A neutral oxygen vacancy defect (Vac_O) (next to 2 Cd, 1 Mg and 1 Zn) in Mg2CdZnO4 (space group Cm, monoclinic) (32-atom host supercell) was studied in HISS, where its theoretical largest spacing between adjacent energy levels near the Fermi level equals 2.474 eV and its theoretical highest occupied to lowest unoccupied eigenvalue gap equals 2.474 eV.

Within DFT (r2SCAN), the Rh3Ni(111) surface (space group Pm-3m, cubic) (4.3-Å-thick slab) is found to have a spin polarization near the Fermi level of -34.40 % and a maximum atom-resolved spin moment of 1.038 Bohr magnetons.

Within TM, a phosphorus substitutional on oxygen (P_O) (4-fold site) in fergusonite LuNbO4 (space group C2/c, monoclinic) (12.5% P doping) is found to have a net spin magnetization integrated over the cell of 1 Bohr magnetons and a maximum atom-resolved spin moment of 0.286 Bohr magnetons.

Within hybrid DFT (HSE06), a substitutional scandium atom (Sc_Mo) in Mo (space group Im-3m, cubic) (1 of 32 replaced) (remark: doubtful) is found to have a density of electronic states g(E) within roughly 0.4 eV on either side of the Fermi level of 0.426 states/eV per atom.

A lead substitutional on antimony (Pb_Sb) (site 2 of 2) in AuSb4Te7 (space group P-3m1, trigonal) (1 of 12 replaced) was studied in HSE06+D3(BJ), where its substitution energy equals -0.4 eV.

Within DFT (r2SCAN), a (010) film of TiNiCu2 (about 8 Å thick (on the ordered crystal's own axes)) is found to have a density of electronic states g(E) within roughly 0.2 eV on either side of the Fermi level of 0.698 states/eV per atom.

the Hg2ZnS3(010) surface (space group Cmc21, orthorhombic) (3.5-Å-thick slab) was studied in HSEsol, where its theoretical bandgap equals 2.3 eV.

Within HSEsol, MnNi4Ge (space group C2/m, monoclinic) is found to have a density of electronic states g(E) within roughly 0.2 eV on either side of the Fermi level of 0.283 states/eV per atom, a spin polarization near the Fermi level of -4.86 % and a maximum atom-resolved spin moment of 3.896 Bohr magnetons.

Mn2Au4Pd3 (space group C2/m, monoclinic) was studied in DFT (r2SCAN) (remark: not the ground state), where its density of electronic states g(E) within roughly 0.4 eV on either side of the Fermi level equals 0.370 states/eV per atom, its spin polarization near the Fermi level equals -20.50 % and its maximum atom-resolved spin moment equals 4.348 Bohr magnetons.

A silicon substitutional on indium (Si_In) (site 1 of 8) in ordered InP0.5As0.5 (space group Cm, monoclinic) (1 of 16 replaced) was studied in r2SCAN+rVV10 (remark: doubtful: it includes the strain energy of another functional's geometry), where its substitution energy equals 1.4 eV.

Within HISS, MgPt3Ga3 (space group R-3, rhombohedral) is found to have a theoretical bandgap of 0.0 eV.

Sr4Pt2Cu6PbAs7 (space group Cm, monoclinic) (middle dopant pair) was studied in hybrid DFT (HSE06), where its density of electronic states g(E) within roughly 0.4 eV on either side of the Fermi level equals 0.290 states/eV per atom.

Within DFT-PBEsol, a neutral Cd vacancy (site 3 of 7) in Cd7HgSe8 (space group P3m1) (48-atom cell, from the pure elements) is found to have an energy of formation of 3.2 eV.

Within HISS, the YZn2Ge2(001) surface (space group Cmcm, orthorhombic) (7.9-Å-thick slab) is found to have an E_vac − EF of 4.0 eV.

Within rMS-RPBEl, the BaLaTe2(11-20) surface (space group R-3m, rhombohedral) (9.3-Å-thick slab) is found to have a density of electronic states g(E) within roughly 0.2 eV on either side of the Fermi level of 0.515 states/eV per atom.

A (110) thin film of Ti2CO (film thickness ~8 Å) was studied in HISS, where its theoretical bandgap equals 0.0 eV.

the LaNi9In2(100) surface (space group P4/mbm, tetragonal) (4.1-Å-thick slab) was studied in DFT-PBEsol, where its surface energy γ equals 1.9 J/m².

Ni4Zn (space group R-3m, rhombohedral) was studied in DFT (r2SCAN), where its density of electronic states g(E) within roughly 0.2 eV on either side of the Fermi level equals 1.046 states/eV per atom, its spin polarization near the Fermi level equals -65.97 % and its maximum atom-resolved spin moment equals 0.769 Bohr magnetons.

Within optB88-vdW, the NbVMo3(110) surface (space group Cmcm, orthorhombic) (8.5-Å-thick slab) is found to have a density of electronic states g(E) within roughly 0.2 eV on either side of the Fermi level of 0.798 states/eV per atom.

Co substituting for Ni in HfNiSi2 (space group P4/nmm) (1 in 8) was studied in DFT (r2SCAN), where its substitution energy equals 0.1 eV.

the InGaSSe(100) surface (space group Pmn21, orthorhombic) (9.7-Å-thick slab) was studied in DFT-PBEsol, where its ionization potential (IP) equals 5.6 eV.

Within PET-OMAD-S (machine-learned potential), the Sr2Au3Al6(10-10) surface (space group P-62m, hexagonal) (13.7-Å-thick slab) is found to have a surface energy γ of 1.0 J/m².

Within hybrid DFT (HSE06), Ca2ScAgTe4 (space group P2/m, monoclinic) is found to have a mean atomic volume of 29 Å³/atom.

Ga5Al3As4Sb4 (space group Cm, monoclinic) was studied in optB88-vdW, where its theoretical highest occupied to lowest unoccupied eigenvalue gap equals 0.000 eV.

Li2CdGeS4 (space group Fmm2, orthorhombic) was studied in BLYP+D3 (remark: doubtful), where its mh* (harmonic average over directions) equals 0.849 m0.

Within AM05, HgZn2SSe2 (space group I-4m2, tetragonal) is found to have an average electron effective mass of 0.06 m0.

A silicon substitutional on arsenic (Si_As) in FrAu2As (space group P21/m, monoclinic) (1 of 8 replaced) was studied in DFT (r2SCAN), where its theoretical largest spacing between adjacent energy levels near the Fermi level equals 0.754 eV and its theoretical highest occupied to lowest unoccupied eigenvalue gap equals 0.000 eV.

Ti3TaCu2 (space group P4/mmm, tetragonal) was studied in DFT (r2SCAN) (remark: doubtful: this method may have relaxed the cell to another structure than the given one), where its mean atomic volume equals 15 Å³/atom.

Within DFT (LDA), a nanosheet of TaSnPt2Se8 (space group Pm, monoclinic) (layer number N = 1) is found to have an E_vac − EF of 5.0 eV.

Within DFT-PBEsol, the Cs2BaSn2S4(010) surface (space group C2/m, monoclinic) (8.3-Å-thick slab) is found to have an ionization potential (IP) of 3.5 eV.

A carbon substitutional on arsenic (C_As) in GeAs2Te4 (space group R-3m, rhombohedral) (1 of 8 replaced) was studied in hybrid DFT (HSE06), where its theoretical largest spacing between adjacent energy levels near the Fermi level equals 0.272 eV and its theoretical highest occupied to lowest unoccupied eigenvalue gap equals 0.000 eV.

A cobalt substitutional on nickel (Co_Ni) in NiZnAs (space group F-43m, cubic) (1 of 8 replaced) was studied in TM (remark: doubtful: the cell isn't fully relaxed), where its density of electronic states g(E) within roughly 0.4 eV on either side of the Fermi level equals 0.476 states/eV per atom.